DFT results

According to HSE06 hybrid DFT, BaAg<sub>2</sub>ZrS<sub>4</sub> (I222) has a calculated smallest valence-to-conduction band separation at the same k-point of 1.87 eV and a calculated band gap including spin-orbit coupling of 1.59 eV.
At the HSE06 hybrid DFT level, In2CrPuO8 (Cmmm) shows a calculated smallest valence-to-conduction band separation at the same k-point of 1.99 eV.